DFT results

VRu2Ga (space group P4/mmm, No. 123); RPA@r²SCAN; relative energy vs. Fm-3m ordering: 61.74 meV/atom
Sr2AlNbO6 (space group P4/mmm, No. 123), P4/mmm ordered phase, 33% dissimilar pairs; vdW-DF2 (remark: doubtful: it includes the strain energy of another functional's geometry); relative energy vs. Fm-3m ordering: 52.09 meV/atom
TiMoCo6 (space group P4/mmm, No. 123), P4/mmm ordered phase, 67% dissimilar pairs; EAM (force field); relative energy vs. Fm-3m ordering: 5.560 meV/atom
Cs2PbHgCl6 (space group P4/mmm, No. 123), P4/mmm ordered phase, 33% dissimilar pairs; AM05 (remark: doubtful: it includes the strain energy of another functional's geometry); relative energy vs. Fm-3m ordering: 5.160 meV/atom
AgSbH6 (space group P4/mmm, No. 123), P4/mmm ordered phase, 33% dissimilar pairs; WC (remark: doubtful: it includes the strain energy of another functional's geometry); relative energy vs. Fm-3m ordering: 64.67 meV/atom
TiTa2Mo (space group Pm-3m, No. 221); rMS-RPBEl (remark: doubtful: it includes the strain energy of another functional's geometry); relative energy vs. Fm-3m ordering: -8.964 meV/atom
Co2FeSi (space group P4_2/mmc, No. 131); optB88-vdW (remark: doubtful: it includes the strain energy of another functional's geometry); relative energy vs. Fm-3m ordering: 57.03 meV/atom
MgPd2Zn (space group P4/mmm), P4/mmm order with 33% unlike pairs; r²SCAN+SOC; relative energy vs. Fm-3m ordering: 3.711 meV/atom
HfNbF6 (space group P4/mmm, No. 123), P4/mmm ordered phase, 67% dissimilar pairs; MACE-MPA-0 (machine-learned potential); relative energy vs. Fm-3m ordering: 10.09 meV/atom
MgZrF6 (space group P4/mmm, No. 123), P4/mmm ordered phase, 33% dissimilar pairs; DFT-r2SCAN; relative energy vs. Fm-3m ordering: 288.7 meV/atom
VCo2Ga (space group P4/mmm, No. 123), P4/mmm ordered phase, 67% dissimilar pairs; PET-OMat-S (machine-learned potential); relative energy vs. Fm-3m ordering: 115.0 meV/atom
Fe6NiPtN2 (space group P4/mmm, No. 123), P4/mmm ordered phase, 33% dissimilar pairs; SevenNet-l3i5 (machine-learned potential); relative energy vs. Fm-3m ordering: -42.33 meV/atom